## La₂ScPd₄Si₃ [P4̄m2, No. 115], point defect V_La[0], supercell of 30 atoms
r2SCAN meta-GGA results
density of electronic states g(E) within roughly 0.4 eV on either side of the Fermi level: 0.572 states/eV per atom

## AuAg₂In [I4/mmm, No. 139]
HLE17 results
density of electronic states g(E) within roughly 0.4 eV on either side of the Fermi level: 0.294 states/eV per atom

## Sc3Hf5P8 [R-3m]
HISS results
density of electronic states g(E) within roughly 0.4 eV on either side of the Fermi level: 0.278 states/eV per atom
modulus of rigidity (Hill average): 91.98 GPa
isotropic Young's modulus in the Voigt–Reuss–Hill (VRH) scheme: 226.2 GPa
elastic stiffness coefficient c11: 256.0 GPa
elastic stiffness coefficient c12: 66.99 GPa
elastic stiffness coefficient c13: 95.20 GPa

## Y₃AsTe₂ [P3̄m1, No. 164], point defect La_Y (next to 3 As and 3 Te), substituted fraction x = 1/12
TM results
density of electronic states g(E) within roughly 0.4 eV on either side of the Fermi level: 0.495 states/eV per atom

## TiTaC₂ [P4mm, No. 99], point defect W_Ta (site 1 of 3), substituted fraction x = 1/12
r2SCAN meta-GGA results
density of electronic states g(E) within roughly 0.4 eV on either side of the Fermi level: 0.273 states/eV per atom

## RuO2 [Pa-3], Cr substituting for Ru, 1 in 8
SOGGA results
density of electronic states g(E) within roughly 0.4 eV on either side of the Fermi level: 0.569 states/eV per atom
spin polarisation of the electronic states near the Fermi level: -3.46 %
cell spin magnetic moment: 2.051 μ_B
largest local spin magnetic moment μ_spin: 2.317 μ_B

## Ca₂Ag₄Al₅ [Fmmm, No. 69], point defect V_Ca[0], supercell of 33 atoms
HSE06 hybrid DFT results
density of electronic states g(E) within roughly 0.4 eV on either side of the Fermi level: 0.292 states/eV per atom

## yuanjiangite (AuSn), point defect Ga_Au, 6.25% Ga substitution
HSE06 hybrid DFT results
density of electronic states g(E) within roughly 0.4 eV on either side of the Fermi level: 0.326 states/eV per atom